First-principles data

LDA run on Zr-gated AlN/GaN (11 ML barrier, ε = −2.4%, In in channel layer 2) (remark: planes in order from the GaN) finished: avg. barrier height = 1.65 eV, minimum rumpling of a nitride plane = 0.58 angstrom, depth of the confined electron gas = 3.42 angstrom, energy splitting between quantized subbands = 1.15 eV